ωB97M-V//ωB97X-D3(BJ) (ωB97X-V for some structures) run on initial complex of ReCl₅ with SiH(CH₃)₃ on the gas-phase ligand-exchange pathway to ReHCl₄ + SiCl(CH₃)₃, total spin 1 (remark: not checked against measurements; strong spin-orbit coupling is left out) finished: enthalpy relative to the separated reactants at 298 K = -44.4 kJ mol⁻¹
PW6B95-D3(BJ)//ωB97X-D3(BJ) run on the reactant complex of the gas-phase protolysis PtF6 + HBr → PtBrF5 + HF, triplet (remark: not checked against measurements; strong spin-orbit coupling is left out) finished: enthalpy relative to the separated reactants at 298 K = -45.5 kJ mol⁻¹
PW6B95-D3(BJ)//ωB97X-D3(BJ) run on product complex of the gas-phase abstraction Ti(N(CH3)2)2Cl2 + OH → Ti(CH3NCH2)(N(CH3)2)Cl2 + H2O, spin-1/2 state (remark: not checked against measurements) finished: enthalpy relative to the separated reactants at 298 K = -243.0 kJ mol⁻¹
PBE0-D3(BJ)//ωB97X-D3(BJ) run on the reactant complex of the gas-phase abstraction Ta(CH3O)5 + H → Ta(CH3O)4(HCHO) + H2, doublet (remark: not checked against measurements) finished: enthalpy relative to the separated reactants at 298 K = -1.1 kJ mol⁻¹
r2SCAN-D4//ωB97X-D3(BJ) run on the reactant complex of the gas-phase abstraction Ti(N(CH3)2)2Cl2 + H → Ti(N(CH3)2)2Cl + HCl, doublet (remark: not checked against measurements) finished: enthalpy relative to the separated reactants at 298 K = -35.9 kJ mol⁻¹
PBE0-D3(BJ)//ωB97X-D3(BJ) run on reactant complex of the gas-phase abstraction W((CH3)3CN)2(N(CH3)2)2 + CH3 → W(CH3C(CH2)(CH3)N)((CH3)3CN)(N(CH3)2)2 + CH4, spin-1/2 state (remark: not checked against measurements) finished: enthalpy relative to the separated reactants at 298 K = -10.0 kJ mol⁻¹
r2SCAN-D4//ωB97X-D3(BJ) run on reactant complex (RC) of V(N(CH₃)₂)4 + HCOOH → V(N(CH₃)₂)3(HCOO) + HN(CH₃)₂, a gas-phase protolysis, spin-1/2 state (remark: not checked against measurements) finished: enthalpy relative to the separated reactants at 298 K = -46.5 kJ mol⁻¹
PW6B95-D3(BJ)//ωB97X-D3(BJ) run on exit-channel complex of the gas-phase RuCl₄ + CH₃ → RuCl₃ + CH₃Cl abstraction, spin-1/2 state (remark: not checked against measurements; a ground state's spin is unsure) finished: enthalpy relative to the separated reactants at 298 K = -131.6 kJ mol⁻¹